Computed values

HSE06 hybrid DFT gives an osmium dopant on a zirconium site in monoclinic zirconium(IV) oxide (charge 0, spin 1, about C1 symmetry, nucleus: Zr with 7 O at 2.04 to 2.31 Å, 3.41 Å from the atom with the most spin) (remark: hardly checked against measurements for such a metal; the isotropic part is numerically unsure by about 3 MHz; the isotropic part lacks core polarization) a principal ⁹¹Zr hyperfine value (smallest in size) of -5.50 MHz, a principal ⁹¹Zr hyperfine value (middle in size) of -6.00 MHz and a principal ⁹¹Zr hyperfine value (largest in size) of -7.45 MHz.
HSE06 hybrid DFT gives a calcium dopant on an aluminum site complexed with a zirconium dopant on an aluminum site in α-aluminum(III) oxide in No. 167 (charge +1, spin 1/2, about C1 symmetry, nucleus: Zr with 6 O at 2.01 to 2.09 Å, part of the defect, 5.37 Å from the atom with the most spin) (remark: the isotropic part is numerically unsure by about 3 MHz; the isotropic part lacks core polarization) a principal ⁹¹Zr hyperfine value (smallest in size) of -0.05 MHz, a principal ⁹¹Zr hyperfine value (middle in size) of 0.14 MHz and a principal ⁹¹Zr hyperfine value (largest in size) of 0.15 MHz.
HSE06 hybrid DFT predicts that an aluminum dopant on a zirconium site complexed with a scandium dopant on a hafnium site in hafnium zirconate in No. 7 (polar orthorhombic phase, Hf and Zr in alternate (001) planes, charge -1, spin 1/2, about C1 symmetry, nucleus: Zr with 7 O at 2.01 to 2.41 Å, 2.41 Å from the atom with the most spin) (remark: this charge is never the stable one; the isotropic part is numerically unsure by about 3 MHz; the isotropic part lacks core polarization) has a principal ⁹¹Zr hyperfine value (smallest in size) of 6.30 MHz, a principal ⁹¹Zr hyperfine value (middle in size) of 6.78 MHz and a principal ⁹¹Zr hyperfine value (largest in size) of 7.30 MHz.
HSE06 hybrid DFT gives F on O's site next to interstitial H in ZrSiO4 in I41/amd (charge -1, spin 1/2, about C1 symmetry, nucleus: Zr with 7 O at 2.19 to 2.35 Å and 1 F at 2.30 Å, with the most spin) (remark: hardly checked against measurements for such a metal; much of the isotropic part may be the PAW potential's error; the isotropic part is numerically unsure by about 3 MHz; the orbital term is left out, and may be large; the isotropic part lacks core polarization) a principal ⁹¹Zr hyperfine value (smallest in size) of 98.4 MHz, a principal ⁹¹Zr hyperfine value (middle in size) of 129 MHz and a principal ⁹¹Zr hyperfine value (largest in size) of 186 MHz.
HSE06 hybrid DFT predicts that Ti on Al's site next to Zr on Al's site in wurtzite AlN in P63mc (charge +1, spin 1/2, about Cs symmetry, nucleus: Zr with 5 N at 2.03 to 2.87 Å, part of the defect, 3.12 Å from the atom with the most spin) (remark: hardly checked against measurements for such a metal; the isotropic part is numerically unsure by about 3 MHz; the isotropic part lacks core polarization) has a principal ⁹¹Zr hyperfine value (smallest in size) of 5.37 MHz, a principal ⁹¹Zr hyperfine value (middle in size) of 10.3 MHz and a principal ⁹¹Zr hyperfine value (largest in size) of 11.7 MHz.
HSE06 hybrid DFT gives Si on Hf's site next to Zr on Hf's site in monoclinic HfO2 in P21/c (charge -1, spin 1/2, about C1 symmetry, nucleus: Zr with 7 O at 2.09 to 2.22 Å, part of the defect, 3.33 Å from the atom with the most spin) (remark: the isotropic part is numerically unsure by about 3 MHz; the isotropic part lacks core polarization) a principal ⁹¹Zr hyperfine value (smallest in size) of 2.44 MHz, a principal ⁹¹Zr hyperfine value (middle in size) of 2.55 MHz and a principal ⁹¹Zr hyperfine value (largest in size) of 3.19 MHz.